DFT results

* first transition state in the wet etching of HfO2 by F⁻(aq), modeled as Hf-O bond breaking in the HfF3-OHf(OH)3 cluster, 3 further explicit waters, etchant at 1 mol/L, a path on which the metal first binds the new group; at this point: Hf-F forms: B3LYP-D4/C-PCM Hf-O bond distance (bond to the leaving group) 2.123 Å, magnitude of the imaginary vibrational frequency 92 cm-1, internuclear distance of the nascent Hf–F bond 3.420 Å, ∠(incoming group···central atom–leaving group) 74 deg